First-principles data

| formula | symmetry | method | remark | electron effective mass m* [m0] |
|---|---|---|---|---|
| orthorhombic La2OSe2 | #72 | PBEsol | - | 0.40 |
| monoclinic Cu3Sc2YO6 | #12 | PBEsol | doubtful: it relaxed to a cell whose proportions differ from the given one's by over 8% | 0.65 |
| triclinic Cd2SiGePAs3 | #1 | LDA | doubtful: the gap is so narrow that the bands may be inverted | 0.03 |
| tetragonal Zn4BeSe5 | #82 | MS2 | - | 0.15 |
| HfZr2SiO8 | I-42m | LDA | - | 1.48 |
| monoclinic Sc3H2FBr3I3 | #8 | rVV10 | doubtful | 2.02 |
| half-Heusler IrTiAs | #216 | SCAN | - | 0.20 |
| rhombohedral ordered PbS0.75Se0.25 | #160 | PBEsol | - | 0.60 |
| hexagonal GaY2Lu3N6 | #187 | SCAN | doubtful | 0.35 |
| cubic Rb3AsSe4 | #217 | PBEsol | - | 0.67 |
| Ga2AlPAs2 | Cm | LDA | - | 0.09 |
| orthorhombic Ca3SSe2 | #71 | TASK | doubtful | 0.43 |
| Al6PAs4Sb | P3m1 | HSE06 | - | 0.38 |
| AgHg2BSe3S | Pmn21 | r2SCAN | - | 0.08 |
| rhombohedral Zn2CaSeO6 | #146 | r2SCAN | - | 0.36 |
| Cs2KMoBr3F3 | Fmm2 | PBEsol | doubtful | 2.29 |
| rhombohedral Sn2ZnNiO6 | #146 | HSE06 | - | 0.26 |
| InAl2As2Sb | Cm | LDA | doubtful: the gap is so narrow that the bands may be inverted | 0.07 |
| triclinic InTlSr2Br2Cl4 | #1 | PBEsol | doubtful | 0.90 |
| orthorhombic CaLi2GeSe2S2 | #42 | EV93 | - | 0.47 |
| rhombohedral GeBi2S4 | #166 | r2SCAN+rVV10 | - | 0.24 |
| BeCu2Br4 | I-42m | GFN1-xTB (tight binding) | - | 0.30 |
| monoclinic Al2Te2ClBr | #8 | r2SCAN+D3(BJ) | - | 0.35 |
| ZnCd3As4P4 | P1 | LDA | - | 0.23 |